Relaxed structures from a DFT study of a regular Zn-O bond near the interface of amorphous HfO2 on amorphous InGaZn4O7

They can include metastable forms and reference structures, such as a clean host or a free molecule. Learned potentials proposed many of the starting structures, and made any amorphous part.

A reaction's end (Ga11H2Hf40In11O158Zn44), relaxed in r2SCAN under constraints:
266
Lattice="11 0 0 0 11 0 0 0 26.5684" pbc="T T T"
O 4.354 8.636 0.088
H 8.372 2.942 0.27
O 2.951 6.46 0.639
O 10.959 7.106 0.554
In 1.687 2.47 0.823
O 7.583 2.986 0.839
O 6.731 8.951 0.934
O 9.736 9.488 0.905
Zn 7.354 7.108 1.141
Zn 0.161 10.798 1.081
Zn 5.283 1.889 1.404
O 1.337 4.422 1.428
O 6.202 5.549 1.357
Zn 2.844 8.338 1.422
O 5.193 -0.001 1.52
H 7.77 2.202 1.514
O 1.848 9.937 1.554
In 7.971 10.489 1.579
Zn 4.455 6.029 1.955
O 0.115 1.567 2.104
Zn 10.203 7.928 2.192
Zn 3.338 10.948 2.217
O 2.886 1.875 2.44
O 8.195 1.289 2.519
Zn 7.128 4.304 2.592
Zn 5.56 9.099 2.564
O 5.541 3.207 2.709
O 8.47 7.245 2.797
O 9.146 4.082 2.85
O 4.22 7.799 2.858
Ga 9.607 2.345 2.955
Zn 1.494 5.126 3.18
O 3.479 5.423 3.594
O 7.048 9.919 3.594
Zn 1.25 1.754 3.737
O 0.187 6.496 3.66
In 3.856 3.287 3.839
O 10.312 9.159 3.934
O 4.072 10.539 4.03
In 9.111 5.723 4.169
Zn 5.858 0.251 4.397
O 1.818 3.503 4.447
Zn 8.256 8.699 4.476
O 7.152 4.873 4.581
Ga 3.649 7.03 4.612
O 2.246 8.349 4.61
O 10.192 1.846 4.675
Zn 10.214 10.914 4.746
Ga 0.463 7.943 4.778
O 1.399 0.271 5.116
O 5.101 2.046 5.086
Ga 2.833 10.002 5.213
Zn 6.482 3.341 5.437
O 8.32 7.196 5.691
O 5.112 7.385 5.675
Zn 1.122 4.69 5.918
O 10.126 4.973 5.911
Zn 6.571 6.122 6.051
O 8.937 10.358 6.108
Zn 9.657 3.079 6.175
O 2.461 6.092 6.253
O 6.073 10.834 6.398
Ga 1.233 1.362 6.639
O 0.15 7.926 6.587
O 7.846 2.414 6.736
Zn 5.443 8.967 6.735
Zn 4.737 1.279 6.804
O 5.406 4.504 6.848
Ga 7.756 0.493 6.944
O 3.381 9.474 6.923
O 0.572 3.025 6.963
In 9.514 6.58 7.349
O 2.903 1.123 7.414
Zn 10.269 9.563 7.38
Zn 3.776 5.302 7.489
Zn 2.044 7.668 7.554
O 0.111 0.338 7.692
O 7.68 5.52 7.981
In 6.633 3.658 8.4
O 6.397 8.343 8.353
O 5.28 2.028 8.521
Ga 2.712 10.469 8.479
Zn 0.704 3.909 8.748
O 7.746 0.278 8.759
O 10.74 5.585 8.752
O 3.532 6.916 8.841
O 9.448 8.4 8.76
O 1.477 9.12 8.817
O 2.668 4.165 8.89
Zn 3.355 2.367 9.208
Ga 0.266 0.946 9.436
Zn 4.677 8.376 9.449
Zn 5.785 0.559 9.649
In 6.771 6.47 9.598
O 4.234 10.266 9.612
O 2.068 0.791 9.834
O 10.708 2.619 9.815
In 7.75 9.355 9.803
O 5.381 4.907 10.02
In 10.989 8.968 10.325
Zn 8.307 1.363 10.43
O 7.398 3.126 10.4
O 10.136 10.904 10.395
In 3.33 5.529 10.451
Ga 10.313 5.936 10.477
O 8.459 6.14 10.876
O 6.085 8.007 10.858
O 4.1 2.109 11.043
O 0.575 7.128 11.071
O 6.943 10.992 11.108
Zn 5.601 3.367 11.353
In 3.342 0 11.534
O 8.975 8.883 11.505
Zn 8.437 4.281 11.622
O 10.434 4.564 11.726
Zn 10.78 2.638 11.775
O 1.599 9.801 11.914
O 2.301 4.609 12.063
O 3.734 6.907 12.091
Zn 2.087 7.963 12.174
O 9.097 1.611 12.303
Zn 9.431 10.641 12.262
Zn 2.751 2.681 12.384
Zn 8.312 7.404 12.538
Ga 5.187 7.968 12.57
O 4.731 9.757 12.582
O 1.03 1.819 12.961
Zn 6.397 10.793 12.954
Zn 0.581 5.453 13.071
O 5.143 4.023 13.152
O 6.565 7.047 13.412
O 3.71 0.948 13.46
O 8.172 4.111 13.54
Zn 3.484 5.125 13.612
Zn 1.05 10.87 13.688
O 6.537 1.629 13.784
O 1.397 7.124 13.768
Ga 8.269 2.28 13.868
O 9.556 6.667 13.861
O 10.216 9.976 13.897
Zn 6.474 5.107 13.951
Zn 10.746 8.12 14.335
O 7.175 9.602 14.297
O 2.944 3.217 14.378
O 10.927 4.26 14.615
Zn 4.082 10.273 14.599
Hf 4.798 2.25 14.675
O 4.529 8.223 14.712
O 2.184 9.732 14.866
Hf 1.132 2.688 14.977
O 9.313 1.528 15.185
Hf 9.259 5.246 15.297
O 3.097 5.764 15.429
Hf 2.588 7.726 15.403
Hf 8.758 10.312 15.404
Hf 6.518 7.857 15.532
O 0.974 0.855 15.608
O 7.242 5.897 15.592
O 4.759 0.7 16.015
O 5.076 3.781 16.032
O 0.653 7.934 16.148
O 8.473 8.338 16.119
O 8.16 3.752 16.193
O 7.536 0.452 16.563
O 10.258 9.979 16.674
O 1.828 3.306 16.798
Hf 1.312 10.263 16.868
O 5.361 6.58 17.003
O 5.875 9.108 17.029
Hf 3.356 4.655 17.122
O 9.776 6.004 17.065
Hf 8.716 2.081 17.209
O 2.913 8.787 17.161
Hf 6.577 4.722 17.348
Hf 10.133 7.982 17.491
Hf 5.824 0.077 17.671
O 10.225 3.507 18.03
O 1.918 0.684 18.103
Hf 4.46 7.937 18.181
O 10.119 1.022 18.299
O 7.213 2.862 18.306
O 2.944 6.253 18.331
Hf 0.874 2.296 18.503
O 4.86 4.293 18.485
O 7.663 5.839 18.712
O 0.421 9.299 18.66
O 8.764 8.658 18.917
O 7.437 0.272 19.033
O 4.683 9.899 18.98
Hf 9.554 5.116 19.142
O 5.067 1.504 19.208
O 2.266 3.823 19.193
O 0.16 6.7 19.193
Hf 9.303 10.612 19.574
O 5.579 7.402 19.833
Hf 4.14 3.257 20.068
Hf 1.771 5.68 20.068
Hf 7.622 7.661 20.248
Hf 7.165 2.002 20.303
O 8.611 3.64 20.346
O 0.558 2.017 20.5
Hf 1.082 8.877 20.453
Hf 4.339 0.009 20.574
O 10.889 4.671 20.749
O 2.671 7.562 20.671
O 2.377 10.381 20.661
O 8.933 1.133 20.844
O 8.923 6.386 20.921
O 5.86 3.445 21.066
O 10.818 10.39 21.052
O 3.299 1.723 21.158
O 3.471 4.947 21.227
O 8.296 9.514 21.271
O 6.128 0.549 21.466
Hf 9.939 2.768 21.562
Hf 4.649 7.376 21.687
Hf 1.536 0.836 21.878
O 4.728 9.439 21.857
O 10.916 7.957 22.025
O 6.699 7.932 22.136
O 1.342 5.895 22.326
Hf 10.156 5.919 22.451
O 7.825 2.57 22.644
Hf 6.645 9.978 22.63
O 5.66 5.897 22.691
O 1.57 3.076 22.871
Hf 6.441 4.078 22.934
Hf 9.912 9.896 22.895
O 10.772 1.136 23.026
O 1.427 9.713 23.011
Hf 2.772 4.54 23.133
O 10.217 3.955 23.214
O 8.218 5.524 23.433
O 3.546 7.412 23.384
O 4.507 3.457 23.543
Hf 1.506 7.68 23.456
O 8.256 10.926 23.517
O 2.489 0.873 23.725
O 8.809 8.313 23.801
Hf 7.073 7.108 24.129
O 5.666 0.707 24.318
O 10.912 6.761 24.46
O 6.077 8.961 24.465
Hf 7.665 1.499 24.62
Hf 0.335 2.53 24.554
Hf 4.005 1.875 24.797
Zn 8.993 4.254 24.844
O 2.392 5.707 24.795
O 10.702 9.757 24.821
O 7.006 3.567 24.875
Hf 1.793 10.44 24.995
O 9.392 2.195 25.247
O 5.589 6.17 25.3
O 2.075 8.434 25.286
O 2.226 2.992 25.422
Hf 3.872 7.159 25.457
O 10.821 4.22 25.721
Hf 9.838 8.119 25.665
O 3.603 0.08 25.846
O 8.181 7.006 25.924
O 0.795 0.921 26.057
Hf 5.532 10.202 26.068
O 7.307 0.315 26.281
Zn 5.922 4.4 26.315
O 4.741 2.81 26.406
Hf 1.062 5.622 26.393

A reaction's end (Ga11H2Hf40In11O158Zn44), relaxed in r2SCAN:
266
Lattice="11 0 0 0 11 0 0 0 26.5684" pbc="T T T"
O 4.345 8.664 0.074
H 8.052 2.879 0.317
O 2.932 6.492 0.639
O 10.952 7.116 0.56
In 1.8 2.505 0.767
O 7.304 3.011 0.918
O 9.762 9.514 0.926
O 6.7 8.947 0.953
Zn 0.186 10.84 1.072
Zn 7.337 7.11 1.156
Zn 5.474 1.977 1.34
O 1.358 4.428 1.396
O 6.168 5.577 1.386
Zn 2.842 8.368 1.426
O 5.259 0.073 1.497
O 1.872 9.982 1.549
In 7.976 10.457 1.56
H 7.789 1.966 1.836
Zn 4.424 6.052 1.956
Zn 3.4 0.001 2.145
O 0.152 1.611 2.067
Zn 10.211 7.943 2.199
O 2.884 1.886 2.442
O 8.273 1.325 2.478
Zn 7.116 4.313 2.583
Zn 5.554 9.13 2.599
O 5.557 3.179 2.813
O 9.165 4.134 2.791
O 8.467 7.283 2.802
Ga 9.703 2.434 2.915
O 4.215 7.819 2.861
Zn 1.484 5.134 3.155
O 3.459 5.436 3.593
O 0.187 6.513 3.648
O 7.079 9.983 3.58
Zn 1.282 1.74 3.704
In 3.835 3.289 3.842
O 10.323 9.179 3.94
O 4.092 10.52 3.983
In 9.106 5.748 4.157
Zn 5.841 0.279 4.406
O 1.793 3.512 4.427
Zn 8.268 8.737 4.491
O 10.175 1.862 4.64
O 7.18 4.866 4.587
Ga 3.644 7.035 4.613
O 2.246 8.357 4.614
Ga 0.465 7.951 4.778
Zn 10.238 10.935 4.75
O 1.416 0.291 5.107
O 5.058 2.035 5.124
Ga 2.85 10.013 5.185
Zn 6.447 3.339 5.402
O 8.316 7.216 5.688
O 5.115 7.386 5.668
Zn 1.115 4.697 5.904
O 10.121 4.982 5.893
Zn 6.575 6.12 6.045
O 8.946 10.369 6.098
Zn 9.644 3.089 6.154
O 2.458 6.094 6.254
O 6.082 10.827 6.393
Ga 1.241 1.373 6.637
O 0.147 7.925 6.584
O 7.84 2.415 6.722
Zn 5.443 8.963 6.738
Zn 4.739 1.257 6.834
O 5.406 4.507 6.84
Ga 7.759 0.497 6.941
O 0.561 3.029 6.948
O 3.395 9.504 6.904
In 9.509 6.582 7.343
O 2.898 1.137 7.432
Zn 10.272 9.565 7.377
Zn 3.776 5.299 7.487
Zn 2.037 7.659 7.555
O 0.119 0.339 7.682
O 7.679 5.521 7.973
In 6.639 3.653 8.384
O 6.398 8.339 8.352
O 5.285 2.028 8.534
Ga 2.715 10.47 8.474
Zn 0.702 3.906 8.737
O 10.736 5.582 8.742
O 7.749 0.276 8.755
O 3.533 6.916 8.838
O 9.451 8.402 8.754
O 1.482 9.118 8.805
O 2.665 4.164 8.888
Zn 3.353 2.366 9.214
Ga 0.269 0.941 9.431
Zn 4.679 8.373 9.451
In 6.771 6.464 9.596
O 4.236 10.264 9.609
Zn 5.786 0.559 9.662
O 2.067 0.782 9.841
O 10.712 2.615 9.81
In 7.754 9.351 9.8
O 5.38 4.904 10.016
In 10.994 8.964 10.32
Zn 8.311 1.362 10.425
O 7.401 3.124 10.392
In 3.33 5.526 10.45
O 10.138 10.899 10.389
Ga 10.316 5.93 10.47
O 8.463 6.134 10.871
O 6.089 8.002 10.857
O 4.102 2.103 11.044
O 0.583 7.121 11.056
O 6.952 10.986 11.11
Zn 5.602 3.366 11.347
O 8.981 8.877 11.501
In 3.341 10.992 11.535
Zn 8.44 4.275 11.617
O 10.438 4.557 11.72
Zn 10.785 2.631 11.771
O 1.598 9.791 11.912
O 2.306 4.603 12.065
O 3.738 6.903 12.087
Zn 2.089 7.954 12.168
O 9.101 1.605 12.299
Zn 9.435 10.635 12.26
Zn 2.754 2.674 12.385
Zn 8.318 7.397 12.533
Ga 5.191 7.962 12.569
O 4.735 9.752 12.579
O 1.032 1.811 12.961
Zn 6.401 10.785 12.956
Zn 0.583 5.441 13.069
O 5.146 4.016 13.153
O 6.572 7.041 13.409
O 3.713 0.939 13.463
O 8.175 4.103 13.536
Zn 3.486 5.112 13.62
Zn 1.05 10.864 13.689
O 6.539 1.621 13.786
O 1.399 7.112 13.76
Ga 8.271 2.271 13.864
Zn 6.478 5.102 13.945
O 9.559 6.656 13.856
O 10.218 9.966 13.897
Zn 10.748 8.109 14.332
O 7.178 9.596 14.301
O 2.948 3.208 14.376
O 10.929 4.248 14.613
Zn 4.086 10.265 14.598
Hf 4.801 2.243 14.678
O 4.535 8.212 14.707
O 2.187 9.725 14.863
Hf 1.137 2.68 14.979
O 9.31 1.515 15.184
Hf 9.259 5.235 15.291
O 3.096 5.754 15.44
Hf 2.593 7.715 15.392
Hf 8.764 10.301 15.409
Hf 6.524 7.848 15.53
O 0.973 0.848 15.613
O 7.242 5.887 15.591
O 4.764 0.69 16.016
O 5.075 3.771 16.041
O 0.657 7.917 16.14
O 8.479 8.324 16.116
O 8.158 3.741 16.191
O 7.544 0.435 16.576
O 10.265 9.961 16.677
O 1.834 3.297 16.798
Hf 1.318 10.245 16.864
O 5.363 6.565 17.006
O 5.882 9.095 17.032
Hf 3.355 4.652 17.14
O 9.775 5.987 17.062
Hf 8.719 2.073 17.206
O 2.92 8.768 17.151
Hf 6.576 4.708 17.347
Hf 10.143 7.961 17.491
Hf 5.824 0.065 17.675
O 10.228 3.491 18.028
O 1.924 0.662 18.104
Hf 4.465 7.925 18.179
O 10.116 1.004 18.295
O 7.217 2.849 18.308
O 2.95 6.247 18.36
Hf 0.877 2.275 18.496
O 4.863 4.283 18.494
O 7.667 5.833 18.718
O 0.449 9.263 18.651
O 8.776 8.636 18.916
O 7.428 0.254 19.047
O 4.677 9.889 18.978
Hf 9.559 5.1 19.143
O 5.072 1.493 19.217
O 2.267 3.812 19.191
O 0.155 6.667 19.19
Hf 9.295 10.599 19.573
O 5.571 7.383 19.837
Hf 4.138 3.248 20.079
Hf 1.762 5.655 20.093
Hf 7.623 7.627 20.235
Hf 7.165 1.991 20.31
O 8.616 3.624 20.347
O 0.554 1.989 20.484
Hf 1.085 8.868 20.457
Hf 4.342 10.998 20.578
O 2.651 7.533 20.723
O 2.382 10.365 20.683
O 8.935 1.123 20.846
O 10.891 4.652 20.754
O 8.92 6.361 20.936
O 10.811 10.371 21.045
O 5.863 3.44 21.069
O 3.297 1.712 21.153
O 3.445 4.902 21.264
O 8.292 9.488 21.256
O 6.126 0.541 21.485
Hf 9.953 2.759 21.555
Hf 4.649 7.351 21.697
O 4.751 9.414 21.837
Hf 1.535 0.834 21.887
O 10.927 7.932 22.022
O 6.71 7.889 22.135
O 1.328 5.856 22.356
Hf 10.141 5.913 22.476
O 7.817 2.557 22.647
Hf 6.668 9.935 22.598
O 5.641 5.882 22.72
O 1.504 3.014 22.816
Hf 6.422 4.064 22.945
Hf 9.934 9.879 22.9
O 10.76 1.108 23.036
O 1.385 9.709 23.022
O 10.188 3.945 23.218
Hf 2.717 4.466 23.168
O 3.568 7.47 23.404
Hf 1.525 7.66 23.449
O 4.485 3.433 23.53
O 8.204 5.51 23.472
O 8.258 10.9 23.496
O 2.536 0.841 23.711
O 8.831 8.291 23.792
Hf 7.071 7.107 24.149
O 5.667 0.739 24.381
O 10.919 6.768 24.473
O 6.105 8.978 24.459
Hf 7.675 1.477 24.582
Hf 0.286 2.534 24.552
Hf 4.004 1.874 24.814
O 2.392 5.734 24.781
O 10.685 9.79 24.849
O 6.958 3.527 24.88
Zn 8.959 4.238 24.884
Hf 1.79 10.44 24.994
O 9.365 2.2 25.271
O 2.197 3.054 25.308
O 5.593 6.179 25.326
O 2.054 8.438 25.288
Hf 3.875 7.17 25.464
O 10.802 4.24 25.714
Hf 9.846 8.13 25.67
O 3.591 0.095 25.875
O 8.177 7.042 25.944
O 0.828 0.964 26.046
Hf 5.538 10.218 26.074
O 7.353 0.294 26.273
Zn 5.914 4.389 26.348
Hf 1.049 5.642 26.373
O 4.578 2.871 26.462
